Simulation summary

Calculations on a substrate-free Hf0.5Zr0.5O2 film 6 cation layers thick, cut parallel to the (-111) plane of the monoclinic P21/c crystal (Hf and Zr in alternate planes, bare, doped with 2 Gd for Hf and 1 O vacancy per 44 Å² cell, dopants in the middle layers) with one-shot HSE06 on r2SCAN+rVV10 orbitals and geometries (remark: not checked against measurements; the k-mesh can miss a band edge; 4f levels left out) yield an ionisation energy (face with the higher vacuum level) of 7.64 eV, an ionisation energy (face with the lower vacuum level) of 7.15 eV, an electron affinity (face with the higher vacuum level) of 3.00 eV, an electron affinity (face with the lower vacuum level) of 2.52 eV and a calculated band gap (counting any surface states) of 4.64 eV.
Calculations on a free-standing (110) film of 9 cation layers cut from rock salt (Fm-3m) ZnO (bare) with HSE06 on r2SCAN+rVV10 geometries (remark: this method missed its lab check; the k-mesh can miss a band edge) yield an ionisation energy (from the bulk band edge, mean of both faces) of 6.14 eV.
With one-shot HSE06 on r2SCAN+rVV10 orbitals and geometries, we obtain for a vacuum-separated HfO2 (101) slab containing 8 cation planes and constructed from the non-centrosymmetric orthorhombic structure (space group Pca2_1) (P ∥ c, 3 HF(ads) per face, 36 Å² cell) (remark: not checked against measurements; it may have no barrier to the lower form; sensitive to the arrangement of H; only metastable; the k-mesh can miss a band edge) an ionisation energy (polarization's positive face) of 6.87 eV, an ionisation energy (polarization's negative face) of 8.94 eV, an electron affinity (polarization's positive face) of 1.76 eV, an electron affinity (polarization's negative face) of 3.83 eV and a calculated band gap (counting any surface states) of 5.11 eV.
With r2SCAN+rVV10, we obtain for a substrate-free ZrO2 film 5 cation layers thick, cut parallel to the (111) plane of the monoclinic P21/c crystal (clean film held at -1.5% biaxial lattice strain) (remark: not checked against measurements; the k-mesh can miss a band edge) an ionisation energy (mean of both faces) of 7.21 eV, an electron affinity (mean of both faces) of 2.96 eV and a calculated band gap (counting any surface states) of 4.25 eV.
With HSE06 on r2SCAN+rVV10 geometries, we obtain for a vacuum-separated Hf0.5Zr0.5O2 (011) slab containing 8 cation planes and constructed from the non-centrosymmetric orthorhombic structure (space group Pca2_1) (polar axis: c, ordering: alternate Hf/Zr planes, surface substitution: O → NH, count on each face: 3 per 37 Å² cell) (remark: this method missed its lab check; it may have no barrier to the lower form; sensitive to the arrangement of H; only metastable; the k-mesh can miss a band edge) an ionisation energy (from the bulk band edge, polarization's positive face) of 5.59 eV and an ionisation energy (from the bulk band edge, polarization's negative face) of 6.42 eV.
Calculations on the 6-cation-layer brookite TiO2(100) slab in vacuum (1 O removed from each face of the 28 Å² slab cell with 2 Cl added for each one, indexed using cell edges of 9.2, 5.4 and 5.1 Å) with one-shot HSE06 on r2SCAN+rVV10 orbitals and geometries (remark: not checked against measurements; the k-mesh can miss a band edge) yield an ionisation energy (mean of both faces) of 8.59 eV.
Calculations on a substrate-free cubic CeO2 film (Fm-3m fluorite phase, (110) orientation, 5 cation layers) (clean surface) with one-shot HSE06 on r2SCAN+rVV10 orbitals and geometries (remark: not checked against measurements; the k-mesh can miss a band edge) yield an ionisation energy (mean of both faces) of 5.60 eV.
Calculations on free-standing α-Al2O3 in the corundum structure (R-3c, (11-20) slab, thickness = 10 cation layers) (hkl relative to a 4.8 Å × 4.8 Å × 13.0 Å cell, unpassivated) with r2SCAN+rVV10 (remark: not checked against measurements; the k-mesh can miss a band edge) yield an ionisation energy (mean of both faces) of 7.27 eV, an electron affinity (mean of both faces) of 3.21 eV and a calculated band gap (counting any surface states) of 4.06 eV.